Calculated properties

- GeCl(CH3)3···Al(CH3)2Cl product complex formed by gas-phase ligand exchange between GeCl2(CH3)2 and Al(CH3)3, 2S+1 = 1: PW6B95-D3(BJ)//ωB97X-D3(BJ) (remark: not checked against measurements) enthalpy at 298 K relative to the separated reactants -141.1 kJ/mol
- rock-salt MgO, Ti–Sc complex (Ti_{Mg}–Sc_{Mg}), charge 0, spin 3/2, about C2v symmetry, nucleus: O with 5 Mg at 2.09 to 2.14 Å and 1 Sc at 2.13 Å, 3.55 Å from the atom with the most spin, mean of 2 alike: PBEsol on HSE06 geometries isotropic ¹⁷O hyperfine coupling a -0.81 MHz, axial ¹⁷O hyperfine coupling b (A∥ = a + 2b) -0.63 MHz, quadrupole coupling eQVzz/h of ¹⁷O 0.52 MHz, net spin on the atom (in its Voronoi cell) 0.021 electrons
- SiH3CH3* → CH3* + SiH3* on silicon-terminated C54-TiSi2(111) with 8.8 preadsorbed Br/nm², A = 1.36 nm²: harmonic transition-state theory on rev-vdW-DF2 (remark: this method missed its lab check on clean surfaces' barriers; the layer has a lower arrangement that the search missed; the surface itself rearranges; the search may have missed a lower arrangement of the layer; may include a further rebuilding of the surface; the layer is metastable; only an estimate, as no saddle converged) log10 of the reaction probability per collision from the gas (300 °C, if the layer doesn't block it) -21.8
- elementary step MoOBr3* → MoBr3* + O* on Si-terminated MoSi2(10-11) (hexagonal phase): RPBE//rev-vdW-DF2 (remark: the surface itself rearranges; further bonds break past the saddle) activation barrier from the adsorbed reactant 0.56 eV
- intermediate of the gas-phase ligand exchange Ni(EtCp)2 + Al(CH3)3 → Ni(EtCp)(CH3) + Al(EtCp)(CH3)2, S = 1, with both the original and the newly formed bonds: ωB97X-D3(BJ) Ni-C distance (bond that the reaction breaks) 2.23 Å, Ni-C Mayer bond order (bond that the reaction breaks) 0.86, Al-C distance (bond that the reaction breaks) 2.07 Å, Al-C Mayer bond order (bond that the reaction breaks) 0.64, Ni-C distance (bond that the reaction forms) 2.19 Å, Ni-C Mayer bond order (bond that the reaction forms) 0.53
- bare Nb(110), ordered monolayer of the thiol C4H10S (R-SH → RS* + ½ H2, R = butyl): r2SCAN+rVV10 on rev-vdW-DF2 geometries (remark: this kind of calculation missed its lab check) packing density with the lowest energy per molecule (out of 3.72, 4.34 and 5.21) 3.72 molecules/nm²
- bixbyite Y2O3, Si–Si complex (Si_{Y}–Si_{Y}), defect charge +2, C1 point symmetry: HSE06 at r2SCAN's lattice mean distance from Si to 4 O neighbours (for the other of the defect's two Si) 1.680 Å, mean distance from Si to 4 O neighbours (for one of the defect's two Si) 1.680 Å
- reaction Ir(EtCp)(cod)* → Ir(cyclo[C(CHCH3)CHCHCHCH])(cod)* + H* on Ir(111) precovered with 5.6 CO per nm², 1.61 nm² cell, cod: 1,5-cyclooctadiene: harmonic transition-state theory on optB88-vdW//rev-vdW-DF2 (remark: the same calculation in rev-vdW-DF2 missed its lab check on clean surfaces' barriers; the barrier may be too high, as the path starts above the reactants' lowest state; any barrier to entering the layer is left out; only an estimate, as no saddle converged; may be too fast, as any rise to the separated fragments isn't counted) log10 of the reaction probability per collision from the gas (300 °C, if the layer doesn't block it) -0.5
- α-cristobalite SiO2(101) with 4.9 Q³ silanols/nm², O atom (in HORu; bonded to H and Ru; accepting an H bond from O) of the adsorbed product of the step O-Ru(EtCp)* + H2O + H2O → O-Ru(OH)* + EtCpH + H2O (earlier: Ru(EtCp)(dmpd) binds at O-H and loses dmpd as Hdmpd; dmpd = 2,4-dimethylpentadienyl), adsorbed at an areal density of 0.61/nm²: r2SCAN+rVV10 (remark: the product may have lower forms) bond length O-H 0.96 Å, bond length O-Ru 1.95 Å, hydrogen-bond length from H to its acceptor (accepted from O) 1.66 Å, height above the adsorbate-free surface's top heavy atom 1.6 Å
- CH2 on Cp-precovered Mo(110) (2.3 Cp/nm²), A = 1.75 nm²: r2SCAN+rVV10//rev-vdW-DF2 (remark: the same calculation in rev-vdW-DF2 missed its lab check on clean surfaces; the clean surface's cell may differ in width) change in adsorption energy from the clean surface (positive if weaker) 0.01 eV
- cubic SrTiO3 [Pm-3m], Zn on Ti's site: HSE (remark: a charge may not be stable; a further charge may be stable) highest stable charge 0.00 e
- adsorbate-free Ge(100) with buckled Ge-Ge dimers in a p(2×2) arrangement, surface Ge atom (bonded to 2 Ge, and to C of the adsorbate; 0.6 Å below the adsorbate-free surface's top heavy atom) beside reacted CH2 (inserted into a surface Ge-Ge bond), adsorbed at an areal density of 0.78/nm²: r2SCAN on r2SCAN+rVV10 geometries (remark: other products may be lower) Bader charge of Ge (ground state) 0.46 e
- a-In–Ga–Zn–O with cation ratio In:Ga:Zn = 3:2:1, O atom (bonded to 2 Ga and 1 Zn; 3.72 Å from the defect) at an O vacancy (charge 0; the missing O was bonded to 1 In, 1 Ga and 2 Zn; nearest metals Ga at 1.7 Å, Zn at 2.0 Å, In at 2.4 Å, Zn at 2.5 Å and Ga at 3.2 Å): r²SCAN (remark: such values missed their lab check; a learned potential made the glass) quadrupole coupling C_Q of ¹⁷O 5.43 MHz, field-gradient asymmetry η 0.30
- Ca on Mo's site in free-standing monolayer 2H-MoS2: HSE (remark: the spin is unsure; such sites, shapes and spins missed their lab check) net spin moment (charge 0) 2 μB
- Zr–O bond scission in Zr(OH)F2-OZr(OH)3, a molecular model of ZrO2, via acidic hydrolysis with H3O⁺ in water, hydrolysis in 1 M etchant with 3 extra explicit solvent waters: r2SCAN-D4/SMD//B3LYP-D4 (remark: this method missed its lab check; the change with temperature is unreliable; the metal has fewer neighbors than in many solids, so may react far more easily than its film; the metal may hold too few waters; ωB97M-V's barriers on metals are below measured ones; forms with a further bridge, which can be much lower, were left out) log10 of the Eyring rate per bond in s⁻¹ (80 °C, 1 mol/L of etchant) 4.7, log10 of the Eyring rate per bond in s⁻¹ (160 °C, 1 mol/L of etchant) 6.2
- thermal ALD of Rh on Rh(100) from [RhCl(PF3)2]2, then O3, doses: 10 Pa for 2 s then 100 Pa for 10 s, with 5 s purges: a mean-field microkinetic model on RPBE//rev-vdW-DF2 (worse than guessing on published processes) (remark: this model missed its lab check; saturation is unsure, as dense layers rebuild the surface; no growth of Rh; that may be false, as this functional puts deposition too far uphill) net Rh growth per cycle (200 °C) 0.00 atoms/nm²
- fivefold site of ScF3(100), reaction Sc(N2H4)* + N2H4(g) → Sc(N2H4)2* at a top Sc atom (originally bonded to 5 F), cell area 1.62 nm²: rev-vdW-DF2//r2SCAN+rVV10 (remark: not checked against measurements; a state may be metastable; includes a rearrangement of the surface) reaction energy of the ligand's uptake -0.90 eV
- gaseous WClBr3, name: tribromochlorotungsten: G0W0@ωB97X-D3(BJ)//ωB97X-D3(BJ) (remark: not checked against measurements) binding energy of occupied level 1 (counted from the highest, with levels of like energy grouped) 8.2 eV, binding energy of occupied level 2 (counted from the highest, with levels of like energy grouped) 10.8 eV, binding energy of occupied level 3 (counted from the highest, with levels of like energy grouped) 11.0 eV, binding energy of occupied level 4 (counted from the highest, with levels of like energy grouped) 11.3 eV, binding energy of occupied level 5 (counted from the highest, with levels of like energy grouped) 11.9 eV, binding energy of occupied level 6 (counted from the highest, with levels of like energy grouped) 12.3 eV
- perovskite SrHfO3 with 1 Bi and 1 Li both substituting for Sr per 8 formula units, most favorable arrangement found, cell and ions relaxed, space group Pm, pseudo-cubic axes with a ≤ b ≤ c, monodomain fixed-strain response at 0 K: LDA (remark: not checked against measurements; the cell is polar, so this may be a frozen ferroelectric's response) permittivity between fields of ±1 MV/cm (along c) 84.1, polarization induced by 1 MV/cm (along c) 7.35 μC/cm², energy density stored at 1 MV/cm (along c) 2.87 J/cm³
- third TS in the aqueous-phase cleavage of the Si-N bond of Si(OH)3-NHSi(NH2)3 (a cluster model of silicon nitride) by F⁻ ion, 3 further explicit waters, etchant at 1 mol/L, associative path; at this point: Si-N breaks: ωB97M-V/SMD//B3LYP-D4 Si-N Wiberg bond order (bond to the leaving group) 0.22, intrinsic atomic orbital charge on the central Si 1.87 e, intrinsic atomic orbital charge on the leaving N -0.98 e
- Ir_3 on hydroxylated monoclinic HfO2(-111) (2.3 terminal, 2.3 bridging OH per nm²), most stable isomer identified, with any surface reaction: r2SCAN+rVV10 (remark: it reacts with the surface, and a lower structure may well be missing) shortest distance to a surface H atom 1.58 Å, net Bader charge on the cluster 0.39 e, net Hirshfeld spin moment on the cluster 0.8 μB, adhesion energy against the free cluster frozen in this shape (positive if bound) 6.97 eV
- amorphous In-Zn-O with In:Zn = 5:1, Zn atom (bonded to 4 O; to 5 O without the defect; 3.75 Å from the defect) at interstitial H (charge -1; as a hydroxyl; nearest metals Zn at 2.2 Å, In at 2.4 Å, In at 2.5 Å, In at 2.7 Å and In at 3.1 Å): r²SCAN (remark: such values missed their lab check; a learned potential made the glass; the structure isn't a minimum in HSE06; it may ionize in a larger cell; metals trap two of the electrons, and in HSE06 such forms are almost never as stable as charge +1; includes a lasting rearrangement of the glass) quadrupole coupling C_Q of ⁶⁷Zn 18.8 MHz, field-gradient asymmetry η 0.57
- cubic CdTe, K substituting for Cd: DD-RSH-CAM distance from the K atom to its nearest neighbour, Te (charge +1) 3.40 Å, displacement of the K atom from the lattice site (charge +1) 1.52 Å, distance from the K atom to its nearest neighbour, Te (charge -1) 3.11 Å, displacement of the K atom from the lattice site (charge -1) 2.18 Å
- Hf substituting for Ir in amorphous Ir45Ta55, site average: PBEsol on r2SCAN geometries (remark: not checked against measurements; a learned potential made the glass; only 1 site gave a value; sites were chosen for an easy hop of the host's atom) binding energy to a neighbouring Ir vacancy (positive if they attract) -0.01 eV